Calculations on Hf$_{3}$TaSn$_{2}$ (P$\bar{3}$m1, #164) with r2SCAN yield a C33 of 250.3 GPa, a C44 of 35.86 GPa, a Voigt-Reuss-Hill Poisson ratio ν$_{VRH}$ of 0.349, a polycrystalline longitudinal sound velocity of 3.911 km/s, a transverse sound velocity v$_{t}$ of the polycrystalline aggregate of 1.883 km/s and a θ$_{D}$ from the mean sound velocity of 230.0 K.
With r2SCAN, we obtain for HfZrIr$_{2}$Co$_{2}$Cd$_{2}$ (P$\bar{4}$m2, #115) a C33 of 242.8 GPa, a C44 of 97.89 GPa, a Voigt-Reuss-Hill Poisson ratio ν$_{VRH}$ of 0.332, a polycrystalline longitudinal sound velocity of 4.640 km/s, a transverse sound velocity v$_{t}$ of the polycrystalline aggregate of 2.327 km/s and a θ$_{D}$ from the mean sound velocity of 308.8 K.
With PBEsol, we obtain for Cu$_{2}$AgIn$_{4}$ (R$\bar{3}$m, #166) a C33 of 128.8 GPa, a C44 of 33.97 GPa, a Voigt-Reuss-Hill Poisson ratio ν$_{VRH}$ of 0.345, a polycrystalline longitudinal sound velocity of 3.664 km/s, a transverse sound velocity v$_{t}$ of the polycrystalline aggregate of 1.784 km/s and a θ$_{D}$ from the mean sound velocity of 218.8 K.
Calculations on TaNb$_{2}$W$_{4}$Mo (R$\bar{3}$m, #166) with r2SCAN yield a C33 of 399.1 GPa, a C44 of 122.4 GPa, a Voigt-Reuss-Hill Poisson ratio ν$_{VRH}$ of 0.324, a polycrystalline longitudinal sound velocity of 5.147 km/s, a transverse sound velocity v$_{t}$ of the polycrystalline aggregate of 2.627 km/s and a θ$_{D}$ from the mean sound velocity of 344.1 K.
With PBEsol, we obtain for La$_{2}$Y$_{2}$Ge$_{2}$O (I4/mmm, #139) a C33 of 138.8 GPa, a C44 of 26.67 GPa, a Voigt-Reuss-Hill Poisson ratio ν$_{VRH}$ of 0.279, a polycrystalline longitudinal sound velocity of 4.692 km/s, a transverse sound velocity v$_{t}$ of the polycrystalline aggregate of 2.600 km/s and a θ$_{D}$ from the mean sound velocity of 300.7 K.
Calculations on MgYRh2Ga2 (P-3m1) with HSE06 yield a C33 of 136.1 GPa, a C44 of 60.42 GPa, a Voigt-Reuss-Hill Poisson ratio ν$_{VRH}$ of 0.279, a polycrystalline longitudinal sound velocity of 5.002 km/s, a transverse sound velocity v$_{t}$ of the polycrystalline aggregate of 2.769 km/s and a θ$_{D}$ from the mean sound velocity of 353.3 K.
With PBEsol, we obtain for RuIr$_{6}$Ni (P4/mmm, #123) a C33 of 585.1 GPa, a C44 of 248.1 GPa, a Voigt-Reuss-Hill Poisson ratio ν$_{VRH}$ of 0.249, a polycrystalline longitudinal sound velocity of 5.694 km/s, a transverse sound velocity v$_{t}$ of the polycrystalline aggregate of 3.293 km/s and a θ$_{D}$ from the mean sound velocity of 456.2 K.
Calculations on CuInSTe (R3m) with r2SCAN yield a C33 of 98.76 GPa, a C44 of 19.00 GPa, a Voigt-Reuss-Hill Poisson ratio ν$_{VRH}$ of 0.363, a polycrystalline longitudinal sound velocity of 3.875 km/s, a transverse sound velocity v$_{t}$ of the polycrystalline aggregate of 1.799 km/s and a θ$_{D}$ from the mean sound velocity of 203.8 K.